Simulation summary

At the DFT (PBEsol) level, ZrTi2Ru3 in P4/mmm, #123 shows a volume of 15.1 Å^3/atom.
At the r2SCAN meta-GGA level, InGa2AlO6 in R-3, #148 (+0.75% biaxial strain parallel to (0001)) shows an a-axis lattice constant of 5.201 angstrom, a c of 13.58 angstrom, a density of 5.907 g/cm3, a mean nearest-neighbor separation of 1.937 angstrom, a min. In–1NN distance of 2.172 angstrom and a maximum first-shell bond length around indium of 2.172 angstrom.